Simulation summary

YZrZn in Cmcm, no. 63, Sc$_\text{Zr}$, 1 of 12 replaced; DFT-r2SCAN; substitution energy: -0.2 eV
Sr4Sn2SbP3 in Cm; SOGGA11-X (remark: doubtful: it includes the strain energy of another functional's geometry); energy of mixing from Sr2SnSb2 and Sr2SnP2 in the Cmc21 structure: 16.31 meV/atom
NiAl$_4$ in I4/mmm, no. 139, neutral V$_\text{Ni}$, periodic cell with 45 atoms; HSE12s (remark: doubtful); density of states within about 0.4 eV of the Fermi level: 0.315 states/eV per atom
Ti$_5$As$_2$S(010) surface in Pbam, no. 55, 15.1 Å thick film; DFT-r2SCAN; work function: 3.7 eV
ordered Hg$_{0.4}$Zn$_{0.6}$S$_{0.8}$Se$_{0.2}$(100) surface in I$\bar{4}$m2, no. 119, 7.9 Å thick film; HISS+SOC; calculated smallest direct gap: 2.561 eV
chalcopyrite CuBSe2 in I-42d, Cl substituting for Se, 1 in 16; r2SCAN+rVV10 (remark: doubtful); net spin moment of the cell: 0.333 μB; largest spin moment on one atom: 0.061 μB
Li2MnF5 in C2/c, neutral F vacancy (next to 2 Li and 1 Mn), 32-atom cell; DFT-HSE06; calculated widest gap near the Fermi level: 2.752 eV; calculated gap between filled and empty levels: 2.752 eV; net spin moment of the cell: 1 μB; largest spin moment on one atom: 4.291 μB
Cs$_2$MgBr$_2$Cl$_2$ in I4/mmm, no. 139; DFT-PBEsol; transverse speed of sound in a polycrystal: 1.486 km/s; elastic Debye temperature: 154.9 K
barium titanate (BaTiO$_3$) in C222$_1$, no. 20, Ca$_\text{Ti}$ (site 1 of 2), 1 of 6 replaced; DFT-PBEsol (remark: doubtful); calculated widest gap near the Fermi level: 2.138 eV; calculated gap between filled and empty levels: 0.167 eV; vs experiment: undoped BaTiO3 (tetragonal, P4mm): band gap = 3.3 eV
SrMg$_2$H$_6$ in P$\bar{3}$1m, no. 162; LAK; electron effective mass: 0.52 electron masses
tetragonal Cu2HgSnTe4 in #121, I dopant on a Te site, 1 in 16; DFT-r2SCAN; lattice constant a: 6.282 Å; lattice constant c: 12.45 Å; mean distance from the doped site to its 4 nearest neighbours: 2.949 Å; change in volume per atom: 1.427 %
Ca$_3$Ni$_2$Sn$_4$ in C2/m, no. 12, Sb$_\text{Sn}$ (9-fold site), 1 of 16 replaced; HSE12; density of states within about 0.4 eV of the Fermi level: 0.339 states/eV per atom
HfNb$_3$WC$_5$ in R3m, no. 160, Ti$_\text{W}$, 1 of 4 replaced; DFT-HSE06; substitution energy: -3.1 eV
Sc$_2$Pd$_2$Pb in P4/mbm, no. 127; DFT-r2SCAN; density: 8.700 g/cm³; mean distance to the nearest neighbour: 2.820 Å; lattice constant a: 7.657 Å; lattice constant c: 3.320 Å; mean distance from Pb to its 14 nearest neighbours: 3.222 Å
V$_4$InC$_2$Sb in P$\bar{6}$m2, no. 187, Hg$_\text{In}$, 1 of 4 replaced; N12 (remark: doubtful: it includes the strain energy of another functional's geometry); substitution energy: 0.3 eV
Ca2MnBr6, S substituting for Br (next to 2 Ca and 1 Mn) in a sheet, 1 in 18; DFT-r2SCAN (remark: doubtful); electron affinity: 5.9 eV
LaSeO$_3$F(010) surface in P$\bar{1}$, no. 2, 13.4 Å thick film; DFT-r2SCAN; ionization energy: 5.6 eV
rock salt indium arsenide(110) surface in Fm$\bar{3}$m, no. 225, 12.0 Å thick film; DFT (LDA); density of states within about 0.2 eV of the Fermi level: 0.577 states/eV per atom
Hf2ZrTiTe8 in C2/m, sheet, 1 layer; DFT (LDA); work function: 5.0 eV
Ta$_5$NbC$_6$ in P$\bar{3}$m1, no. 164, neutral V$_\text{Nb}$, 48-atom cell, μ$_i$ = μ$_i$(pure element); r2SCAN+SOC (remark: doubtful: it includes the strain energy of another functional's geometry); formation energy: 4.3 eV
HfZr$_2$PtTe$_8$ in P3m1, no. 156, Sb$_\text{Te}$ (site 3 of 8), 1 of 32 replaced; vdW-DF-C09; density of states within about 0.4 eV of the Fermi level: 0.289 states/eV per atom
NpCo$_2$ in Fd$\bar{3}$m, no. 227, Au$_\text{Co}$, 1 of 16 replaced; DFT-PBEsol (remark: doubtful); spin polarisation near the Fermi level: 51.66 %; net spin moment of the cell: 17.33 μB
CsZnAs(010) surface in C2/m, no. 12, 4.2 Å thick film; DFT-r2SCAN; surface energy: 0.5 J/m²
In$_2$AlPSb$_2$(100) surface in I$\bar{4}$m2, no. 119, 8.8 Å thick film; DFT-HSE06; ionization energy: 5.1 eV